Calculated properties

Cr₃Si (No. 223) was studied in r2SCAN meta-GGA, where its largest spin magnetic moment in an atom-centered sphere equals 1.01 μ_B. Within r2SCAN meta-GGA, Y₅In (No. 65) is found to have a largest spin magnetic moment in an atom-centered sphere of 0.31 μ_B. MgFe₂NiC (No. 123) was studied in r2SCAN meta-GGA, where its largest spin magnetic moment in an atom-centered sphere equals 2.28 μ_B and its energy difference E_non-AM − E_AM between the most stable non-altermagnetic and altermagnetic orders equals -153 meV per magnetic atom. Within r2SCAN meta-GGA, Mg4MnS5 (C2/m) is found to have a largest spin magnetic moment in an atom-centered sphere of 4.39 μ_B. Within r2SCAN meta-GGA, BaLa₂MnN₄ (No. 63) is found to have a largest spin magnetic moment in an atom-centered sphere of 2.21 μ_B. WFe₂Pt₃ (No. 123) was studied in r2SCAN meta-GGA, where its largest spin magnetic moment in an atom-centered sphere equals 3.30 μ_B. UIrS₄ (No. 10) was studied in r²SCAN+rVV10, where its largest spin magnetic moment in an atom-centered sphere equals 1.19 μ_B. Within r2SCAN meta-GGA, MnZn₄ (No. 12) is found to have a largest spin magnetic moment in an atom-centered sphere of 3.72 μ_B. Within r2SCAN meta-GGA, La₂GdSbO₇ (No. 74) is found to have a largest spin magnetic moment in an atom-centered sphere of 6.84 μ_B, a splitting between spin-up and spin-down bands averaged over the top 1 eV of filled states of 0.024 eV, a mean spin splitting ⟨ΔE_s⟩ of the empty bands (lowest 1 eV) of 0.038 eV and an energy difference E_non-AM − E_AM between the most stable non-altermagnetic and altermagnetic orders of 0.0 meV per magnetic atom. Within r²SCAN+rVV10, BiNiIn₂S₆ (No. 11) is found to have a largest spin magnetic moment in an atom-centered sphere of 0.55 μ_B. Fe₄CoIr₇ (No. 164) was studied in r2SCAN meta-GGA, where its largest spin magnetic moment in an atom-centered sphere equals 3.07 μ_B. Within r2SCAN meta-GGA, Ti₂NbSe₄ (No. 12) is found to have a largest spin magnetic moment in an atom-centered sphere of 1.13 μ_B. HfTi5Al3 (P63/mcm) was studied in r2SCAN meta-GGA, where its largest spin magnetic moment in an atom-centered sphere equals 0.57 μ_B and its energy difference E_non-AM − E_AM between the most stable non-altermagnetic and altermagnetic orders equals -1.9 meV per magnetic atom. Y2CoNiZn (Imm2) was studied in r2SCAN meta-GGA, where its largest spin magnetic moment in an atom-centered sphere equals 1.18 μ_B. Within r2SCAN meta-GGA, Sc3FeAl3Sn2 (P-62m) is found to have a largest spin magnetic moment in an atom-centered sphere of 1.52 μ_B. Within r²SCAN+U, CrPaO₄ (No. 60) is found to have a largest spin magnetic moment in an atom-centered sphere of 2.39 μ_B and an energy difference E_non-AM − E_AM between the most stable non-altermagnetic and altermagnetic orders of -1.8 meV per magnetic atom. SrBi₄Cu₃O₁₂ (No. 204) was studied in r²SCAN+U, where its largest spin magnetic moment in an atom-centered sphere equals 0.62 μ_B. Mn₂FeZnN (No. 123) was studied in r2SCAN meta-GGA, where its largest spin magnetic moment in an atom-centered sphere equals 3.04 μ_B. Sr3FeSbO7 (I4mm) was studied in r²SCAN+U, where its largest spin magnetic moment in an atom-centered sphere equals 3.86 μ_B. YMn₄Fe₈ (No. 139) was studied in r2SCAN meta-GGA, where its largest spin magnetic moment in an atom-centered sphere equals 2.81 μ_B. Ag2CuMnO4 (P2/m) was studied in r²SCAN+U, where its largest spin magnetic moment in an atom-centered sphere equals 2.64 μ_B. CoRh₂Ga₃ (No. 123) was studied in r2SCAN meta-GGA, where its largest spin magnetic moment in an atom-centered sphere equals 1.07 μ_B. Within r2SCAN meta-GGA, Fe₅Si₂B (No. 140) is found to have a largest spin magnetic moment in an atom-centered sphere of 2.34 μ_B and an energy difference E_non-AM − E_AM between the most stable non-altermagnetic and altermagnetic orders of -213 meV per magnetic atom. Na₂WF₇ (No. 15) was studied in r²SCAN+U, where its largest spin magnetic moment in an atom-centered sphere equals 0.47 μ_B. Ca₃Fe₂Ge₄ (No. 12) was studied in r2SCAN meta-GGA, where its largest spin magnetic moment in an atom-centered sphere equals 2.68 μ_B. Within r2SCAN meta-GGA, Mn₃Al (No. 47) is found to have a largest spin magnetic moment in an atom-centered sphere of 3.38 μ_B. Within r²SCAN+U+rVV10, AgMnCl₅ (No. 9) is found to have a largest spin magnetic moment in an atom-centered sphere of 3.72 μ_B, a splitting between spin-up and spin-down bands averaged over the top 1 eV of filled states of 0.021 eV, a mean spin splitting ⟨ΔE_s⟩ of the empty bands (lowest 1 eV) of 0.029 eV and an energy difference E_non-AM − E_AM between the most stable non-altermagnetic and altermagnetic orders of 2.4 meV per magnetic atom. Within r²SCAN+U, MgVSi2O6 (C2/c) is found to have a largest spin magnetic moment in an atom-centered sphere of 2.22 μ_B. Ni3OF5 (P21) was studied in r²SCAN+U, where its largest spin magnetic moment in an atom-centered sphere equals 1.79 μ_B, its splitting between spin-up and spin-down bands averaged over the top 1 eV of filled states equals 0.033 eV, its mean spin splitting ⟨ΔE_s⟩ of the empty bands (lowest 1 eV) equals 0.006 eV and its energy difference E_non-AM − E_AM between the most stable non-altermagnetic and altermagnetic orders equals 0.3 meV per magnetic atom. Y₅MgCo₂ (No. 71) was studied in r2SCAN meta-GGA, where its largest spin magnetic moment in an atom-centered sphere equals 0.66 μ_B. Within r2SCAN meta-GGA, Gd₃NbO₄S₃ (No. 33) is found to have a largest spin magnetic moment in an atom-centered sphere of 6.88 μ_B, a splitting between spin-up and spin-down bands averaged over the top 1 eV of filled states of 0.007 eV, a mean spin splitting ⟨ΔE_s⟩ of the empty bands (lowest 1 eV) of 0.002 eV and an energy difference E_non-AM − E_AM between the most stable non-altermagnetic and altermagnetic orders of 0.1 meV per magnetic atom. Sc₄Co₇Ge₆ (No. 229) was studied in r2SCAN meta-GGA, where its largest spin magnetic moment in an atom-centered sphere equals 0.88 μ_B and its energy difference E_non-AM − E_AM between the most stable non-altermagnetic and altermagnetic orders equals -38 meV per magnetic atom.